Simulation summary

| Formula | Space group | Case | Functional | Remark | Result |
|---|---|---|---|---|---|
| one Pd atom on free-standing graphene with a four-atom hole (one C and its three neighbours) | - | where it lands | r2SCAN+rVV10 | this method missed its lab check | vertical distance from the sheet midplane 0.00 Å |
| single Mo_Si defect 1.9 Å beneath the Si-terminated PtSi(011) surface | - | axes b < a < c | RPBE on rescaled rev-vdW-DF2 geometries | the same calculation in rev-vdW-DF2 missed its lab check on pure metals | Mo_Si defect formation energy with chemical potentials from solid Mo and solid Si 2.43 eV; energy of the impurity at this site relative to the same kind of site 5.1 Å deep (negative means more stable here) -0.61 eV |
| antipolar orthorhombic (Pbca) ZrO2 | - | clamped to the polar phase's (001) plane at +3% biaxial strain, in its own lowest orientation | DFT-r2SCAN | not checked against measurements | theoretical energy gap 4.15 eV |
| InGaZnO4 | P2/m | Al on Ga's site next to a vacancy of O, Ga and Zn ordered in rows, charge +2, C1 symmetry, local vibrational mode: the 3rd highest of 4, mostly of atoms other than the defect's Al | DFT-r2SCAN | its lab check passed, but had no case like this; the structure may be metastable in r2SCAN; may lie within the host's longitudinal optical band | harmonic frequency 734 cm^-1 |